Calculated properties

Q: What does RPBE//rev-vdW-DF2 give for the reaction Al(CH3)3Cl* → Al(CH3)2Cl* + CH3* on Al-terminated γ-TiAl(110) (remark: this method puts whole depositions too far uphill)?
A: The reaction energy with each species adsorbed separately is -0.33 eV.

Q: What does RPBE//r2SCAN+rVV10 give for the etch step *MoO + *O → MoO2(g) (the Mo is an adatom, and takes O from the terrace) on Mo(110) with 3.6×10¹⁴ O/cm² on its terrace (surface area of 1.12 nm² per cell) (remark: not checked against measurements; the open-shell product is less sure)?
A: The reaction energy including product desorption is 4.59 eV and the desorption energy (E_des) of the gas-phase product is 4.71 eV.

Task: estimate the r2SCAN+rVV10//rev-vdW-DF2 result for the reaction CH3C(CH)CH* → CH3CCH* + CH* on Al/Rh-terminated RhAl(110) (remark: not checked against measurements).
Answer: reaction energy with each species adsorbed separately 0.03 eV

Task: estimate the r2SCAN on r2SCAN+rVV10 geometries result for the reaction Si-O + H2 → Si-H + H-O of one molecule with one Si-O bond in porous OSG low-k dielectric (SiCOH) with Si:CH3 = 3:2 (represented by Si₂₇C₁₈O₄₅H₅₄) (one representative site, d(Si–O) = 1.62 Å, ∠Si–O–Si = 139°, attacked Si bound to 3 O + 1 C, leaving O to 2 Si) (remark: the same calculation in r2SCAN+rVV10 missed its lab check on reaction energies; the glass is a bond-switching model).
Answer: reaction energy relative to the gas-phase molecule and the pristine glass (negative = exothermic) 1.33 eV

Task: estimate the ωB97M-V//r2SCAN+rVV10 result for the reaction Ru(CO)3(tmm·H)* + H2 → RuH(CO)3(tmm·H)* + H* (with that H on an atom that held the fragment) on amorphous SiO2 with 4.1 OH per nm², carrying the product of O-H* + Ru(tmm)(CO)3 → O-Ru(CO)3(tmm·H)* (1.45 nm² cell) (remark: not checked against measurements; a product has no bond to the surface, and might desorb; one patch of a glass that a learned potential made; other bonds change too; the slab has a lower form).
Answer: reaction energy from the separated reactants to the adsorbed products -0.46 eV

Task: estimate the optB88-vdW//rev-vdW-DF2 result for the reaction MoOCl2* → MoCl2* + O* on Mo/Si-terminated tetragonal MoSi2(110) (remark: this method puts whole depositions too far uphill).
Answer: reaction energy with each species adsorbed separately 0.25 eV

Q: What does optB88-vdW//rev-vdW-DF2 give for the dissociation of adsorbed CH₃NH₂ into adsorbed CH₃NH and H on the Al/Ir-terminated IrAl(110) surface (remark: not checked against measurements)?
A: The reaction energy with each species adsorbed separately is -0.16 eV.

Q: What does optB88-vdW//rev-vdW-DF2 give for the reaction Rh(hfac)(CO)2* + O* → Rh(CF3C(O)CC(CF3)O)(CO)2* + OH* on Rh(111) (hfac: hexafluoroacetylacetonate) (remark: this method puts whole depositions too far uphill)?
A: The reaction energy with each species adsorbed separately is 0.66 eV.

Q: What does r2SCAN+rVV10//rev-vdW-DF2 give for CCHCHCHCHC(ads) → 2 CHCHC(ads) on Mo₃Si(110) with Si termination (remark: not checked against measurements)?
A: The reaction energy with each species adsorbed separately is -0.68 eV.

Q: What does r2SCAN+rVV10 give for the reaction [C4H9S]* + HfCl4 → Cl* + [C4H9S]HfCl3 at a full inhibitor layer of butanethiol (bound by BuSH → C4H9S* + ½ H2; 5.7 per nm²) on bare Ru(0001) slab (A = 1.57 nm² per cell) (remark: not checked against measurements; the separated products may be too high)?
A: The overall reaction energy, separated reactants to separated products is 1.37 eV.

Q: What does optB88-vdW//r2SCAN+rVV10 give for the reaction BuSH → SH* + C4H9* (BuSH = butanethiol) on Co(0001) slab carrying a complete H adlayer in the fcc hollows (A = 0.84 nm² per cell) (remark: not checked against measurements)?
A: The reaction energy from the separated reactants to the adsorbed products is 1.00 eV.

Task: estimate the optB88-vdW//rev-vdW-DF2 result for the reaction Al(acac)Cl* → Al(acac)* + Cl* on Al/Ni-terminated NiAl(110) (acac: acetylacetonate) (remark: this method puts whole depositions too far uphill).
Answer: reaction energy with each species adsorbed separately 0.74 eV

Q: What does rev-vdW-DF2 give for the reaction Ru(acac)2(CO)* → Ru(acac)(CO)* + acac* on Ru/Si-terminated CsCl-type RuSi(110) (acac: acetylacetonate) (remark: this method puts whole depositions too far uphill)?
A: The reaction energy with each species adsorbed separately is -0.33 eV.

Q: What does rev-vdW-DF2//r2SCAN+rVV10 give for the reaction [C5H7O2]* + HfCpCl3 → Cl* + [C5H7O2]Hf(C5H5)Cl2* (HfCpCl3 = trichloro(cyclopentadienyl)hafnium) at a full inhibitor layer of acetylacetone (enol) (bound by Hacac → C5H7O2* + ½ H2; 2.7 per nm²) on bare W(110) (1.48 nm² cell) (remark: not checked against measurements)?
A: The reaction energy from the separated reactants to the adsorbed products is 0.19 eV.

Q: What does RPBE//rev-vdW-DF2 give for the reaction Ta(Cp)* + H* → Ta* + CpH* on Al-terminated Al3Ta(110) (remark: this method puts whole depositions too far uphill)?
A: The reaction energy with each species adsorbed separately is 2.31 eV.

Task: estimate the r2SCAN+rVV10//rev-vdW-DF2 result for the reaction CH3OH* → CH3O* + H* on Ni-terminated δ-Ni2Si(100) (axes b < a < c) (remark: not checked against measurements).
Answer: reaction energy with each species adsorbed separately -0.32 eV

Task: estimate the optB88-vdW//r2SCAN+rVV10 result for the reaction benzaldehyde → benzaldehyde* (bound by its C and its O) on a-HfO₂ slab with 6.7 surface OH per nm² (A = 1.19 nm² per cell) (remark: not checked against measurements; one patch of a glass that a learned potential made).
Answer: reaction energy from the separated reactants to the adsorbed products -0.80 eV

Q: What does RPBE//rev-vdW-DF2 give for the reaction SiClF₂(a) → SiF₂(a) + Cl(a) on IrSi(011), Si termination, b < a < c axis convention (remark: not checked against measurements)?
A: The reaction energy with each species adsorbed separately is -0.58 eV.

Task: estimate the RPBE//rev-vdW-DF2 result for CCC* dissociation into C2* and C* on the Si-terminated NiSi₂(111) surface (remark: not checked against measurements).
Answer: reaction energy with each species adsorbed separately 0.92 eV

Task: estimate the r2SCAN+rVV10//rev-vdW-DF2 result for the dissociation of adsorbed TiCl₃ into adsorbed TiCl₂ and Cl on the N/Ti-terminated TiN(100) surface (remark: this method puts whole depositions too far uphill).
Answer: reaction energy with each species adsorbed separately 0.53 eV

Q: What does HSE06-D3(BJ)//r2SCAN+rVV10 give for the etch step (*Si)3SiF + H(g) → (*Si)2SiHF + *Si• (H• breaking the Si-Si back bond) on Si(111) with a full layer of F, one on each top Si atom (surface area of 1.15 nm² per cell) (remark: not checked against measurements; its electronic state is in doubt)?
A: The E(product) − E(separated reactants) is -0.83 eV.

Q: What does HSE06-D3(BJ)//r2SCAN+rVV10 give for the reaction HfCl4 → HfCl3* + Cl* at a full inhibitor layer of 3-hexyne (bound by hexyne + H* → C6H11*; 2.8 per nm²), less one molecule per cell, on Cu₂O(100) model of the Cu native oxide, with 5.6 bridging OH sites per nm² (A = 1.43 nm² per cell) (remark: not checked against measurements)?
A: The reaction energy from the separated reactants to the adsorbed products is -1.89 eV.

Q: What does optB88-vdW//rev-vdW-DF2 give for the reaction C2H2* → CHC* + H* on Hf/N-terminated HfN(100) (remark: not checked against measurements; the program warned about an electronic state)?
A: The reaction energy with each species adsorbed separately is -0.02 eV.

Task: estimate the optB88-vdW//rev-vdW-DF2 result for the fragmentation of surface-bound CH₃NH into CH₃ and NH adsorbates on ZrSi₂(021) (Si as the terminating layer, unit cell edges c < a < b) (remark: not checked against measurements).
Answer: reaction energy with each species adsorbed separately -0.81 eV

Q: What does r2SCAN+rVV10//rev-vdW-DF2 give for the reaction Ta((CH3)3CN)(N(CH3)2)3* + H* → Ta((CH3)3CN)(N(CH3)2)2* + HN(CH3)2* on N-terminated ε-TaN(10-11) (remark: this method puts whole depositions too far uphill)?
A: The reaction energy with each species adsorbed separately is -1.14 eV.

Task: estimate the RPBE//rev-vdW-DF2 result for *CH₃NC(CH₃)O → *CH₃C(O)NCH₂ + *H over Ni(111) (remark: not checked against measurements).
Answer: reaction energy with each species adsorbed separately 0.29 eV

Q: What does ωB97M-V//r2SCAN+rVV10 give for the reaction Mo(CO)6 → Mo(CO)5* + CO at a full inhibitor layer of CF3COOH (bound by CF3COOH + NH2* → C2O2F3* + NH3; 3.4 per nm²) on a-Si₃N₄ with 4.3 NH₂/nm² and 4.3 NH/nm² (A = 1.16 nm² per cell) (remark: not checked against measurements; its edge-sharing tetrahedra may be unusually reactive; one patch of a glass that a learned potential made; the slab has a lower form)?
A: The reaction energy from the separated reactants to the adsorbed products is 0.80 eV and the overall reaction energy, separated reactants to separated products is 0.92 eV.

Q: What does rev-vdW-DF2 give for the reaction CF3C(O)2CHC(O)CF(O)O* → CF3C(O)2CHC(O)CFO* + O* on Cu(111) (remark: not checked against measurements)?
A: The reaction energy with each species adsorbed separately is -0.56 eV.

Q: What does HSE06-D3(BJ)//r2SCAN+rVV10 give for the reaction Ru(tmm)(CO)3 → Ru(tmm)(CO)2* + CO (Ru(tmm)(CO)3 = tricarbonyl(trimethylenemethane)ruthenium) at a full inhibitor layer of ethanol (bound by EtOH + OH* → C2H5O* + H2O; 5.4 per nm²), less one molecule per cell, on amorphous Al2O3 with 7.2 OH per nm² (1.11 nm² cell) (remark: not checked against measurements; a product has no bond to the surface, and might desorb; one patch of a glass that a learned potential made; the slab has a lower form)?
A: The reaction energy from the separated reactants to the adsorbed products is 1.82 eV and the overall reaction energy, separated reactants to separated products is 1.83 eV.

Q: What does RPBE//rev-vdW-DF2 give for the reaction Si3H8* + I* → SiH3SiH2SiH2* + HI* on Si-terminated TiSi(210) (axes b < c < a) (remark: not checked against measurements; an adsorbate has partly split)?
A: The reaction energy with each species adsorbed separately is 0.71 eV.

Task: estimate the RPBE//r2SCAN+rVV10 result for the reaction H* + Cl* → HCl(g) (recombinative desorption) at neighbouring atoms of two dimers in one row (Si-H and Ge-Cl) on H-terminated Si(001)-(2×1) except at the reaction site (A = 2.36 nm² per surface cell) (remark: not checked against measurements).
Answer: ΔE_rxn (separated products) 2.26 eV, E_rxn, adsorbed final state, no desorption 2.37 eV and E_des of the gaseous product -0.11 eV

Task: estimate the r2SCAN+rVV10//rev-vdW-DF2 result for decomposition of adsorbed C₂H₅ to adsorbed CH₃ and adsorbed CH₂ on the Ir(111) surface (remark: not checked against measurements).
Answer: reaction energy with each species adsorbed separately 0.05 eV